Simulation summary

NaZnVF6 (#163) was studied in r²SCAN+U, where its mean Bader basin volume (Na) equals 8.3 Å³, its mean Bader basin volume (Zn) equals 8.7 Å³, its mean Bader basin volume (V) equals 7.7 Å³ and its mean Bader basin volume (F) equals 15.0 Å³.
Within r2SCAN, Hf3FeAl12 (#123) is found to have a mean Bader basin volume (Hf) of 17.1 Å³, a mean Bader basin volume (Fe) of 17.6 Å³ and a mean Bader basin volume (Al) of 15.7 Å³.
Tl3MgNi2F9 (#164) was studied in r²SCAN+U, where its mean Bader basin volume (Tl) equals 23.3 Å³, its mean Bader basin volume (Mg) equals 4.6 Å³, its mean Bader basin volume (Ni) equals 8.8 Å³ and its mean Bader basin volume (F) equals 12.5 Å³.
Rb2NaUBr6 (#14) was studied in r²SCAN+U, where its mean Bader basin volume (Rb) equals 30.1 Å³, its mean Bader basin volume (Na) equals 9.8 Å³, its mean Bader basin volume (U) equals 22.7 Å³ and its mean Bader basin volume (Br) equals 44.4 Å³.
Within r²SCAN+rVV10, SrLaO2I (Cmcm) is found to have a mean Bader basin volume (Sr) of 18.6 Å³, a mean Bader basin volume (La) of 21.6 Å³, a mean Bader basin volume (O) of 15.6 Å³ and a mean Bader basin volume (I) of 48.4 Å³.
Within r2SCAN, Sc5Hf (#12) is found to have a mean Bader basin volume (Sc) of 18.6 Å³ and a mean Bader basin volume (Hf) of 51.8 Å³.
Within r2SCAN, Zr3Ni3As4 (#220) is found to have a mean Bader basin volume (Zr) of 13.5 Å³, a mean Bader basin volume (Ni) of 13.0 Å³ and a mean Bader basin volume (As) of 20.3 Å³.
Within r²SCAN+rVV10, Rb3KBr4 (Pm-3m) is found to have a mean Bader basin volume (Rb) of 29.1 Å³, a mean Bader basin volume (K) of 23.9 Å³ and a mean Bader basin volume (Br) of 49.0 Å³.
Within r2SCAN, InAs3 (#166) is found to have a mean Bader basin volume (In) of 21.2 Å³ and a mean Bader basin volume (As) of 24.2 Å³.
Within r²SCAN+rVV10, Gd4CoI5 (#2) is found to have a mean Bader basin volume (Gd) of 20.3 Å³, a mean Bader basin volume (Co) of 29.0 Å³ and a mean Bader basin volume (I) of 45.2 Å³.
ScCo2Zn10 (#63) was studied in r2SCAN, where its mean Bader basin volume (Sc) equals 12.0 Å³, its mean Bader basin volume (Co) equals 13.4 Å³ and its mean Bader basin volume (Zn) equals 14.4 Å³.
Within r²SCAN+rVV10, RaCaI4 (P2/c) is found to have a mean Bader basin volume (Ra) of 33.1 Å³, a mean Bader basin volume (Ca) of 15.1 Å³ and a mean Bader basin volume (I) of 54.1 Å³.
Within r2SCAN, Zr4Fe2Ga5 (#10) is found to have a mean Bader basin volume (Zr) of 15.2 Å³, a mean Bader basin volume (Fe) of 16.0 Å³ and a mean Bader basin volume (Ga) of 20.1 Å³.
Within r2SCAN, Ti2FeRu4RhB2 (#10) is found to have a mean Bader basin volume (Ti) of 9.4 Å³, a mean Bader basin volume (Fe) of 10.4 Å³, a mean Bader basin volume (Ru) of 15.9 Å³, a mean Bader basin volume (Rh) of 16.5 Å³ and a mean Bader basin volume (B) of 7.2 Å³.
BaGe2 (Pnma) was studied in r2SCAN, where its mean Bader basin volume (Ba) equals 29.3 Å³ and its mean Bader basin volume (Ge) equals 31.3 Å³.
Y5Ru2Rh (I4/mcm) was studied in r2SCAN, where its mean Bader basin volume (Y) equals 18.2 Å³, its mean Bader basin volume (Ru) equals 29.5 Å³ and its mean Bader basin volume (Rh) equals 39.9 Å³.